At the r²SCAN+rVV10 level, CuAsTe₃ (space group Cmc2₁) shows an energy above hull of 56 meV/atom, a cohesive energy of 2.92 eV/atom, a density of 6.22 g/cm³ and a formation energy with spin-orbit coupling of 0.028 eV/atom.